Computed values

We ran HSE12 on 4H-zinc(II) sulfide and found that its calculated smallest direct gap is 3.795 eV. Experiment gives it a band gap of 3.85 eV (4H).